Calculated properties

Crystal, Space group, Case, Method, Remark, Substitutional energy [eV]
GdNi2, Fd-3m, "Y substituting for Gd, 1 in 8", PET-OMat-S (machine-learned potential), -, -0.08
hexagonal In3PdIrTi3, "P-6, #174", "Zr_Ti, 1/9 substitution", DFT-LDA, doubtful: it includes the strain energy of another functional's geometry, -0.17
hexagonal AlTi3, "P6_3/mmc, #194", "Ir_Ti, 1/18 substitution", BEEF-vdW, -, -0.88
orthorhombic Al4AgAu3La2, "C222, #21", "Pb_Al (site 2 of 3), 1/12 substitution", DFT (PBEsol), -, 1.08